Calculated properties

adsorbate-free Co(0001) surface, ordered monolayer of the alkyne C6H10 (R-C≡CH → RCC* + ½ H2, R = butyl), molecules packed at 3.81 per nm², 1 to a cell by r2SCAN+rVV10 on rev-vdW-DF2 geometries (remark: not checked against measurements; uncertain by about 0.2 μB) → spin moment of the ferromagnetic slab after coating minus that before -0.3 μB per molecule
adsorbate-free Ni(111) surface, ordered monolayer of the thiol C4H10S (R-SH → RS* + ½ H2, R = butyl), molecules packed at 4.81 per nm², 1 to a cell by r2SCAN+rVV10 on rev-vdW-DF2 geometries (remark: not checked against measurements; uncertain by about 0.2 μB) → spin moment of the ferromagnetic slab after coating minus that before -0.3 μB per molecule